Simulation summary

crystal; case; method; remark; result
potassium–molybdenum neutral-atom pair in isolation; ΔE = E_pair − ΣE_atom, lowest electronic state identified; scalar-relativistic LDA; not checked against measurements; "interaction energy (0.6 Å apart) 823.4 eV; interaction energy (0.7 Å apart) 501.8 eV; interaction energy (0.8 Å apart) 309.2 eV; interaction energy (0.9 Å apart) 189.6 eV; interaction energy (1 Å apart) 120.4 eV; interaction energy (1.1 Å apart) 78.75 eV"
cadmium–thallium neutral-atom pair in isolation; ΔE = E_pair − ΣE_atom, lowest electronic state identified; scalar-relativistic LDA; not checked against measurements; "interaction energy (0.9 Å apart) 512.2 eV; interaction energy (1 Å apart) 326.9 eV; interaction energy (1.1 Å apart) 212.5 eV"
an isolated pair of neutral He and F atoms; lowest electronic state found, relative to the separate atoms; scalar-relativistic PBE0; not checked against measurements; "interaction energy (0.25 Å apart) 295.8 eV; interaction energy (0.3 Å apart) 191.5 eV; interaction energy (0.35 Å apart) 127.4 eV; interaction energy (0.4 Å apart) 86.87 eV; interaction energy (0.45 Å apart) 60.68 eV; interaction energy (0.5 Å apart) 43.53 eV"
calcium–strontium neutral-atom pair in isolation; ΔE = E_pair − ΣE_atom, lowest electronic state identified; scalar-relativistic ωB97M-V; not checked against measurements; "interaction energy (0.25 Å apart) 8219.2 eV; interaction energy (0.3 Å apart) 5397.3 eV; interaction energy (0.35 Å apart) 3762.9 eV; interaction energy (0.4 Å apart) 2637.8 eV; interaction energy (0.45 Å apart) 1867.6 eV; interaction energy (0.5 Å apart) 1365.4 eV"
an isolated pair of neutral V and Cs atoms; lowest electronic state found, relative to the separate atoms; scalar-relativistic PBE0; not checked against measurements; "interaction energy (2.2 Å apart) 1.349 eV; interaction energy (2.4 Å apart) 0.503 eV; interaction energy (2.6 Å apart) -0.015 eV; interaction energy (2.8 Å apart) -0.361 eV"
silicon–niobium neutral-atom pair in isolation; ΔE = E_pair − ΣE_atom, lowest electronic state identified; scalar-relativistic Hartree-Fock; not checked against measurements; "interaction energy (0.5 Å apart) 1125.8 eV; interaction energy (0.6 Å apart) 634.9 eV; interaction energy (0.7 Å apart) 391.5 eV; interaction energy (0.8 Å apart) 256.4 eV; interaction energy (0.9 Å apart) 170.8 eV; interaction energy (1 Å apart) 112.4 eV"
cobalt–hafnium neutral-atom pair in isolation; ΔE = E_pair − ΣE_atom, lowest electronic state identified; scalar-relativistic MP2; not checked against measurements; "interaction energy (0.3 Å apart) 10609.8 eV; interaction energy (0.35 Å apart) 7019.7 eV; interaction energy (0.4 Å apart) 4727.6 eV; interaction energy (0.8 Å apart) 369.4 eV; interaction energy (0.9 Å apart) 207.4 eV"
krypton–tin neutral-atom pair in isolation; ΔE = E_pair − ΣE_atom, lowest electronic state identified; scalar-relativistic r²SCAN; not checked against measurements; "interaction energy (0.7 Å apart) 909.2 eV; interaction energy (0.8 Å apart) 555.4 eV; interaction energy (0.9 Å apart) 343.0 eV; interaction energy (1 Å apart) 218.9 eV; interaction energy (1.1 Å apart) 144.6 eV; interaction energy (1.2 Å apart) 98.14 eV"
nitrogen–osmium neutral-atom pair in isolation; ΔE = E_pair − ΣE_atom, lowest electronic state identified; scalar-relativistic ωB97M-V; not checked against measurements; "interaction energy (0.5 Å apart) 795.4 eV; interaction energy (0.6 Å apart) 436.8 eV; interaction energy (0.7 Å apart) 241.5 eV"
chromium–palladium neutral-atom pair in isolation; ΔE = E_pair − ΣE_atom, lowest electronic state identified; scalar-relativistic r²SCAN; not checked against measurements; "interaction energy (0.25 Å apart) 11226.4 eV; interaction energy (0.3 Å apart) 7267.7 eV; interaction energy (0.35 Å apart) 4877.8 eV; interaction energy (0.4 Å apart) 3403.1 eV; interaction energy (0.45 Å apart) 2440.9 eV; interaction energy (0.5 Å apart) 1797.7 eV"
zirconium–silver neutral-atom pair in isolation; ΔE = E_pair − ΣE_atom, lowest electronic state identified; scalar-relativistic Hartree-Fock; not checked against measurements; "interaction energy (1.3 Å apart) 55.53 eV; interaction energy (1.4 Å apart) 37.08 eV; interaction energy (1.5 Å apart) 25.16 eV; interaction energy (1.6 Å apart) 17.32 eV; interaction energy (1.8 Å apart) 8.524 eV; interaction energy (2 Å apart) 4.064 eV"
silicon–calcium neutral-atom pair in isolation; ΔE = E_pair − ΣE_atom, lowest electronic state identified; scalar-relativistic ωB97M-V; not checked against measurements; "interaction energy (1 Å apart) 80.91 eV; interaction energy (1.1 Å apart) 52.27 eV; interaction energy (1.2 Å apart) 33.95 eV; interaction energy (1.3 Å apart) 22.34 eV; interaction energy (1.4 Å apart) 14.96 eV; interaction energy (1.5 Å apart) 10.20 eV"
potassium–barium neutral-atom pair in isolation; ΔE = E_pair − ΣE_atom, lowest electronic state identified; scalar-relativistic PBE0; not checked against measurements; "interaction energy (3.25 Å apart) 0.392 eV; interaction energy (3.5 Å apart) 0.202 eV; interaction energy (3.75 Å apart) -0.038 eV"
magnesium–hafnium neutral-atom pair in isolation; ΔE = E_pair − ΣE_atom, lowest electronic state identified; scalar-relativistic PBE0; "not checked against measurements; lacks spin-orbit coupling, which matters here"; "interaction energy (1.5 Å apart) 16.10 eV; interaction energy (1.6 Å apart) 11.59 eV; interaction energy (1.8 Å apart) 6.378 eV; interaction energy (2 Å apart) 3.375 eV; interaction energy (2.2 Å apart) 1.582 eV; interaction energy (2.4 Å apart) 0.530 eV"
strontium–tungsten neutral-atom pair in isolation; ΔE = E_pair − ΣE_atom, lowest electronic state identified; scalar-relativistic LDA; "not checked against measurements; lacks spin-orbit coupling, which matters here"; "interaction energy (1.8 Å apart) 4.556 eV; interaction energy (2 Å apart) 1.172 eV; interaction energy (2.2 Å apart) -0.239 eV; interaction energy (2.4 Å apart) -0.861 eV; interaction energy (2.6 Å apart) -1.275 eV; interaction energy (2.8 Å apart) -1.610 eV"
an isolated pair of neutral Rb and Ir atoms; lowest electronic state found, relative to the separate atoms; scalar-relativistic r²SCAN; not checked against measurements; "interaction energy (0.35 Å apart) 9674.3 eV; interaction energy (0.4 Å apart) 6659.0 eV; interaction energy (0.45 Å apart) 4690.0 eV; interaction energy (0.5 Å apart) 3328.5 eV; interaction energy (0.6 Å apart) 1761.0 eV; interaction energy (0.7 Å apart) 1010.5 eV"